We ran r2SCAN+rVV10 on the reaction Si-C + HCl → Si-Cl + H-C of one molecule with one Si-C bond in non-crystalline SiOCN with 11 atom % H (represented by Si$_{40}$O$_{40}$N$_{18}$C$_{10}$H$_{14}$) (bond length 2.03 Å, one bond selected for a low transition-state energy, attacked Si (CN: 1 O, 1 N, 2 C), leaving C (CN: 4 Si) at 99°, 115° and 116° to the Si–C bond) (remark: this method missed its lab check on reaction energies; the glass is a bond-switching model) and found that its energy change on reaction, starting from the free gas and the gas-free glass (negative when favoured) is -0.02 eV.

When a freestanding (0001) thin film (t = 1.08 nm) of Os (space group #194) (thickness: 5 atomic layers, adsorbate: N (ordered, top side only), coverage: 7.7 atoms/nm²) is calculated with PBEsol + non-self-consistent spin-orbit coupling on rescaled r2SCAN geometries, the Fermi-level DOS normalized per conductor atom is 0.838 states/(eV atom).

When hafnium at the gallium position (HfGa) in zincblende GaP (total magnetic moment 1 μB for q = 0 and 2 μB for q = -1) is calculated with DD-r2SCAN (remark: such values missed their lab check), the ΔE$_{rel}$ at q = 0, initial geometry q = -1 is 0.07 eV, the Huang–Rhys factor S for relaxation in charge state 0 from the geometry of charge state -1 is 3.0, the accepting-mode phonon energy ħΩ for charge state 0, along the 0/-1 configuration coordinate is 19 meV, the ΔE$_{rel}$ at q = -1, initial geometry q = 0 is 0.07 eV, the Huang–Rhys factor S for relaxation in charge state -1 from the geometry of charge state 0 is 2.9 and the accepting-mode phonon energy ħΩ for charge state -1, along the 0/-1 configuration coordinate is 19 meV.

When Rh(cyclo[C(CH$_2$)CHCHCHCH])(chd)* on Rh(100) (chd: 1,3-cyclohexadiene) is calculated with optB88-vdW//rev-vdW-DF2 (remark: the same calculation in rev-vdW-DF2 missed its lab check; an adsorbate's ring lies on the surface, and has nearly left its metal; some starts fell apart, so it may be short-lived), the formation energy, ΔE$_{form}$, using solid Rh, CH$_4$ gas and H$_2$ gas as references is 8.80 eV.

When the reaction Al(CH$_3$)$_2$Cl* → Al(CH$_3$)Cl* + CH$_3$* on Al-terminated θ-CuAl$_2$(001) precovered with 2.2 hfac per nm² (1.83 nm² cell, hfac: hexafluoroacetylacetonate) is calculated with optB88-vdW//rev-vdW-DF2 (remark: the same calculation in rev-vdW-DF2 missed its lab check on clean surfaces' barriers; the layer has a lower arrangement that the search missed; counts from the reactant's rearranged layer; the top may be too high, as its layer is in a higher form than the reactant's; the search may have missed a lower arrangement of the layer; it binds differently on the clean surface; the clean surface's cell may differ in width), the transition-state energy relative to that on the clean surface, both referenced to the gas phase is 0.48 eV.

When an O atom (bonded to 1 Ga and 3 Zn; 3.06 Å from the defect) at interstitial H (charge -1; as H on metal; nearest metals Zn at 1.7 Å, Ga at 1.7 Å, Ga at 2.8 Å, Ga at 3.0 Å and Ga at 3.4 Å) in amorphous gallium-zinc oxide (2:1 Ga:Zn) is calculated with LAK on r2SCAN geometries (remark: such values missed their lab check; a learned potential made the glass; usually not the lowest form at this charge), the C_Q (e²qQ/h) of ¹⁷O is 1.94 MHz.

When the hydrogen-carbon pair (H$_{\mathrm{i}}$–C$_{\mathrm{Si}}$) in zincblende Si$_{0.5}$Ge$_{0.5}$ (ordered alloy, q = 0, C3v) is calculated with RPBE at r2SCAN's lattice, the defect bond length d_H-C from a single-k-point calculation in the 64-site supercell is 1.115 Å.

When F on O's site next to N on O's site in rutile GeO2 (space group P42/mnm) (charge +1, spin 1/2, about C2v symmetry, nucleus: O with 3 Ge at 1.88 to 1.92 Å, 2.7 Å from the atom with the most spin, mean of 4 alike) is calculated with DFT-HSE06, the smallest-magnitude principal value of the ¹⁷O hyperfine tensor is 0.73 MHz, the ¹⁷O principal hyperfine coupling constant (middle by magnitude) is 1.06 MHz, the ¹⁷O A-tensor eigenvalue of largest magnitude is -6.15 MHz and the core-polarisation term of the isotropic ¹⁷O HFCC is 1.50 MHz.